| Crystal | System | Method | Remark | Result |
|---|---|---|---|---|
| Zn5 cluster adsorbed on clean NiAl(110) | most stable cluster geometry obtained, surface reaction not included | r2SCAN+rVV10 | this method missed its lab check; the flat form isn't level | island binding energy per atom with respect to well-separated adatoms (> 0 if bound) 0.14 eV; excess energy per atom relative to the bulk metal 0.03 eV; per-atom atomisation energy of the adsorbed cluster into gas-phase atoms, leaving the clean slab 1.66 eV; E_frag (3 + 2 atoms, fragments adsorbed) 0.48 eV |
| low-cristobalite SiO₂(101) (single-silanol coverage: 4.9 nm⁻²) | band of the O-H stretch of hydrogen-bonded OH bonded to Hf and Si (one mode per cell) at the reacting site before the step O-HfCl3* + MeOH → O-HfCl2(OMe)* + HCl (earlier: HfCl4 binds at O-H and loses Cl as HCl), cell covering 1.6 square nanometres | rev-vdW-DF2 | not checked against measurements | out-of-plane IR intensity per cell 1.0 km/mol |